r²SCAN+rVV10 predicts that Co2Se3Ti (space group P2_1/m, #11) has a mean Bader effective charge Q_B of Co of 0.30 e, a mean Bader effective charge Q_B of Ti of 1.56 e and a mean Bader effective charge Q_B of Se of -0.72 e. r2SCAN meta-GGA predicts that B6CaRu2 (space group Immm, #71) has a mean Bader effective charge Q_B of Ca of 1.41 e, a mean Bader effective charge Q_B of Ru of 0.10 e and a mean Bader effective charge Q_B of B of -0.27 e. r2SCAN meta-GGA gives CaF8Li2Ru (space group Cmmm, #65) a mean Bader effective charge Q_B of Li of 0.92 e, a mean Bader effective charge Q_B of Ca of 1.69 e, a mean Bader effective charge Q_B of Ru of 2.21 e and a mean Bader effective charge Q_B of F of -0.72 e. r2SCAN meta-GGA gives Mg3CoRh2Sn3 (space group P-62m) a mean Bader effective charge Q_B of Mg of 1.59 e, a mean Bader effective charge Q_B of Co of -0.81 e, a mean Bader effective charge Q_B of Rh of -1.64 e and a mean Bader effective charge Q_B of Sn of -0.23 e.